First-principles data

compound, symmetry, functional, average volume per atom [Å³ per atom]
Sr2HfZrO6, P4/mbm, DFT-PBE, 14.1
Pb6HgZnTe8, P2/m, DFT-PBE, 34.8